compound; space group; case; method; remark; result
B–F pair (neutral atoms, isolated); -; lowest-energy state found, with respect to the isolated atoms; scalar-relativistic r2SCAN; not checked against measurements; "interaction energy at a separation of 0.6 Å 69.31 eV; interaction energy at a separation of 0.7 Å 31.35 eV; interaction energy at a separation of 0.8 Å 11.22 eV; interaction energy at a separation of 0.9 Å 0.761 eV; interaction energy at a separation of 1 Å -4.456 eV; interaction energy at a separation of 1.1 Å -6.845 eV"
a free-standing (-111) film of 5 cation layers cut from monoclinic (P21/c) ZrO2; -; with 4 × (O replaced by 2 F) on each face per 44 Å² cell; r2SCAN+rVV10; not checked against measurements; "average bond distance of surface fluorine coordinated by 1 cation 1.88 Å; average net Bader charge of F with 1 cation neighbor at the surface -0.64 e; average bond length of 2-fold coordinated surface F 2.17 Å; average q_Bader of surface F bound to 2 cations -0.73 e; average bond length of 3-fold coordinated surface F 2.24 Å; average q_Bader of surface F bound to 3 cations -0.79 e"
anatase TiO2; I41/amd; interstitial Pd; r2SCAN; -; "d_NN(Pd–O) at q = +4 1.96 Å; d_NN(Pd–O) at q = +1 2.12 Å; d_NN(Pd–O) at q = 0 2.08 Å"
gaseous IrCp(NH3)⁻; -; doublet, rearranged, anion of: ammine(cyclopentadienyl)iridium; PBE0-D3(BJ)//ωB97X-D3(BJ); -; ΔE_el(doublet → quartet) 0.41 eV
hydroxylated monoclinic HfO2(-111), with 2.3 terminal OH and 2.3 bridging OH per nm²; -; "reaction O-Hf(NMe2)3* + H2O → O-Hf(NMe2)2(OH)* + HNMe2 (co-reactant's ligand exchange; following O-H* + Hf(NMe2)4 → O-Hf(NMe2)3* + HNMe2; the grafted Hf is bonded to two O of the surface), 1.31 nm² cell"; r2SCAN+rVV10; -; "d(H–N) at the TS (bond formed) 1.45 Å; d(Hf–O) at the TS (bond formed) 2.37 Å; R(O-H) in the transition-state geometry, bond broken 1.09 Å; R(Hf-N) in the transition-state geometry, bond broken 2.24 Å; lower bound on the imaginary frequency of the transition state 259 cm^-1"
polar orthorhombic Hf0.5Zr0.5O2 whose cation sites are 12.5% Y and 6.25% Ce, with 3.12% of the O sites vacant to compensate; -; relaxed lattice parameters and positions (zero stress), one Hf13Zr13Y4Ce2O62 SQS, no configurational averaging; r2SCAN+rVV10; "the polar phase is strongly distorted; a more distorted form of the stress-free polar phase is lower"; "density ρ 7.719 g/cm3; effective phonon frequency of the polar modes 264 cm^-1"
H-covered 3C-SiC(001)-2×1; -; "band of the bend of SiH bonded to two C and Si (the lower in wavenumber of 2 such; one mode per cell) at the reacting site after the step CH3(g) + H* → CH4(g) (at a surface Si atom), 1.5 nm² surface cell"; rev-vdW-DF2; "not checked against measurements; the product may have lower forms; less sure, as it couples to atoms that were held"; out-of-plane IR intensity per cell 0.3 km/mol
a-InGaZnO (In:Ga:Zn = 1:3:6); -; "Ga atom (neighbours O at 1.80, 1.83 and 1.85 Å; H at 1.66 Å; nearest metal Zn at 3.09 Å; 1.66 Å from the defect) at an O vacancy holding two H (charge 0; as two H on metals; the missing O was bonded to 1 In, 1 Ga and 2 Zn; nearest metals Ga at 1.8 Å, Zn at 1.8 Å, Zn at 2.5 Å, In at 2.9 Å and Zn at 3.5 Å)"; LAK on r2SCAN geometries; "such values missed their lab check; a learned potential made the glass; includes a lasting rearrangement of the glass"; "C_Q(⁷¹Ga) 17.1 MHz; asymmetry η_Q of the quadrupole coupling tensor 0.55"
cyclo[C(CH2CH3)CH2CH2CH2CH2CH](ads) on Ru(10-11); -; -; RPBE//rev-vdW-DF2; the same calculation in rev-vdW-DF2 missed its lab check; "E_ad (negative = bound) 0.25 eV; E_form using CH4 gas and H2 gas as references 7.75 eV"
Cl on O's site in amorphous In-Ga-Zn oxide (In:Ga:Zn = 2:2:1); -; at an O site originally bonded to Zn at 1.91 Å, In at 2.14 Å, In at 2.18 Å, In at 2.25 Å, Fermi level at the conduction band minimum, against ½Cl2 and ½O2; r2SCAN; "a learned potential made the glass; not checked against measurements; one site in one model; in a larger cell the conduction band may take its electrons"; formation energy in charge state -1 3.64 eV
C-substituted GaAs (F-43m, 3.7% C occupancy on the As site, 8.1×10²⁰ cm⁻³); -; periodic neutral impurities, r2SCAN lattice of the undoped host, spin-orbit coupling neglected; LAK on r2SCAN geometries; not checked against measurements; "E_V(doped) − E_V(undoped) with the host cores aligned 0.039 eV; fraction of spectral weight preserved at the valence band edge 98 %; C character at the top of the valence band 1.9 %; E_C(doped) − E_C(undoped) with the host cores aligned -0.257 eV; Bloch character retained by the conduction band edge 69 %; CBM weight on C 6.5 %"
the aqueous cleavage of the Al-Sb bond of Al(OH)2(H2O)-SbH2 (a cluster model of AlSb) by H3PO4; -; 3 further explicit waters, etchant at 1 mol/L, a path on which the metal first binds the new group; LC-ωPBE-D3(BJ)/SMD//B3LYP-D4; "this method missed its lab check; the change with temperature is unreliable; the metal has fewer neighbors than in many solids, so may react far more easily than its film; the metal may hold too few waters; ωB97M-V's barriers on metals are below measured ones"; "base-10 logarithm of the per-bond Eyring rate in s⁻¹ at 80 °C and an etchant concentration of 1 mol L⁻¹ 6.7; base-10 logarithm of the per-bond Eyring rate in s⁻¹ at 160 °C and an etchant concentration of 1 mol L⁻¹ 7.1"
IGZO (InGaZnO4); P2/m, monoclinic; Se replacing O, cations ordered, O site, first shell of 1 Ga + 3 In with mean distance 2.15 Å, m_tot = 1 μB at q = +3 and 0 μB at q = +2, metastable (not lowest-energy) state at q = +2; HSE06; "it has rearranged away from the named sites; one charge is never the lowest (negative U); an unsure charge correction; one vibration describes it poorly; such values missed their lab check"; "Huang-Rhys parameter for charge state +3, from the relaxed geometry of charge state +2 50; effective vibrational energy ħΩ of the charge +3 state along the +3/+2 configuration coordinate 15 meV; Huang-Rhys parameter for charge state +2, from the relaxed geometry of charge state +3 91; effective vibrational energy ħΩ of the charge +2 state along the +3/+2 configuration coordinate 17 meV; PL FWHM (0 K, electron capture, initial charge +3) 0.42 eV"
aluminum nitride (AlN); -; Fe replacing Al; HSE06; this method missed its lab check on levels; "zero-phonon energy for hole capture at a centre of charge -1 3.34 eV; reorganization energy for hole capture by the q = -1 defect 0.68 eV; mean phonon energy E_ph for capture of a hole by the -1 charge state 87 meV; Huang–Rhys factor (lower bound) for hole capture in the -1 charge state 7.9; classical hole capture barrier from the configuration coordinate diagram (initial charge -1) 2.58 eV; E_em (radiative h⁺ capture, initial charge -1) 2.66 eV"
peroxide-type STH defect (q = +2) in a-InGaZnO (In/Ga/Zn = 1/3/2); -; Fermi level at the conduction band minimum, against the perfect film; HISS; "a learned potential made the glass; not checked against measurements, and a related check on crystals missed"; standard deviation over sites at the top of the valence band of the formation energy (charge +2) 0.38 eV
gaseous BH2N(CH3)2; -; -; PBE0-D3(BJ); -; "μ 1.97 D; energy of the highest occupied molecular orbital (HOMO) -7.44 eV; calculated energy gap between the HOMO and LUMO 7.25 eV; zero-point vibrational energy 275.4 kJ mol⁻¹; standard molar entropy at 298 K 289 J/(mol K)"
the reaction cyclo[CH(SiH3)CHCHCHCH]* → (Cp)* + SiH3* on Si/Ti-terminated C54-TiSi2(131) (axes a < b < c); -; -; r2SCAN+rVV10//rev-vdW-DF2; the same calculation in rev-vdW-DF2 missed its lab check; "intrinsic activation energy of the surface step, from the adsorbed reactant 0.64 eV; transition-state energy relative to the gas-phase reactant -1.84 eV"
Si substituting for Sc at the coincidence interface of Al3Sc(111) with N-terminated WC-type TaN(0001); -; one solute atom per 0.87 nm², matched at 1:4 surface cells, rotated by 0°, TaN strained by -1.6% and -1.6%; RPBE; "the same calculation in r2SCAN missed its lab check; an idealized interface, with no sites tried inside the TaN; the conductor would break within itself first; the fracture surfaces are metastable"; solute-induced change in the work of separation per solute atom in the Rice-Wang model, solute on the Al3Sc side after fracture (negative = embrittling) -0.12 eV
bare Cu(111) slab; -; Co atom (bonded to 7 C, and to Cu of the surface) of intact adsorbed CoCp(CO)2, surface coverage 1.14 nm⁻²; r2SCAN ΔSCF on r2SCAN+rVV10 geometries; "not checked against measurements; less sure for a transition metal in a compound"; "core-level Co 2p3/2 binding-energy shift (relative to Co bonded to 7 C in gaseous CoCp(CO)2, after adding the adsorbate-free surface's work function) -2.53 eV; initial-state part of the Co 2p3/2 shift (relative to Co bonded to 7 C in gaseous CoCp(CO)2, after adding the adsorbate-free surface's work function) 0.87 eV; final-state (screening) part of the Co 2p3/2 shift (relative to Co bonded to 7 C in gaseous CoCp(CO)2, after adding the adsorbate-free surface's work function) -3.40 eV"
one added water molecule (whole or as two hydroxyls) in amorphous In-Ga-Zn oxide (In:Ga:Zn = 10:1:1); -; at a site beside a void where it rests at charge 0 as two hydroxyls, with O bonded to In at 2.12 Å, In at 2.14 Å, and O bonded to In at 2.12 Å, In at 2.18 Å; r2SCAN; "a learned potential made the glass; not checked against measurements, and a related check on crystals missed; one site in one model"; energy of the hydroxyl pair with respect to the undissociated molecule -0.77 eV
amorphous MoO3 with 4.1 OH per nm² (a model of molybdenum's native oxide); -; "reaction [C2H3O2]* + Ru(tmm)(CO)3 → [C2H3O2]Ru(tmm)(CO)2* + CO (Ru(tmm)(CO)3 = tricarbonyl(trimethylenemethane)ruthenium) at a full inhibitor layer of acetic acid (bound by AcOH + OH* → C2H3O2* + H2O; 4.1 per nm²), less one molecule per cell,, 1.46 nm² cell"; rev-vdW-DF2//r2SCAN+rVV10; "not checked against measurements; a structure isn't fully relaxed; an unconfirmed saddle; one patch of a glass that a learned potential made; the reference layer relaxed to a lower form"; "apparent activation energy relative to the separated reactants 1.35 eV; E_a from the adsorbed state 1.82 eV"
the reactant complex of the gas-phase reaction Hf(CH3)2Cp2 + Si(O)(OSiH3)2 → Hf(OSi(CH3)(OSiH3)2)(CH3)Cp2; -; "singlet; second reactant: a molecular model of a silanone, which is an Si=O; surface modeled: silica"; PW6B95-D3(BJ)//ωB97X-D3(BJ); not checked against measurements; relative enthalpy at 298 K (vs. separated reactants) -94.2 kJ mol⁻¹
amorphous GaZnO_x (Ga/Zn = 5/1); -; "Ga atom (with a share of the trapped electrons; neighbours O at 1.90, 1.92 and 1.93 Å; nearest metal Ga at 2.45 Å; 1.87 Å from the defect) at an O vacancy (charge 0; the missing O was bonded to 3 Ga; nearest metals Ga at 1.5 Å, Ga at 1.9 Å, Ga at 2.5 Å, Ga at 3.1 Å and Ga at 3.5 Å)"; r2SCAN; a learned potential made the glass; gain ΔN_s in sphere-integrated s-state occupation, referenced to the same atom in the defect-free system 0.12
clean (0001)-oriented α-Al2O3 surface; -; "Si atom (bonded to N and 3 C; one of 2 alike) of intact adsorbed SiMe3(NHSiMe3), surface coverage 0.73 nm⁻²"; r2SCAN ΔSCF on r2SCAN+rVV10 geometries; not checked against measurements; "core-level Si 2p3/2 binding-energy shift (relative to Si bonded to N and 3 C in gaseous SiMe3(NHSiMe3)) 0.38 eV; initial-state part of the Si 2p3/2 shift (relative to Si bonded to N and 3 C in gaseous SiMe3(NHSiMe3)) 1.20 eV; final-state (screening) part of the Si 2p3/2 shift (relative to Si bonded to N and 3 C in gaseous SiMe3(NHSiMe3)) -0.82 eV"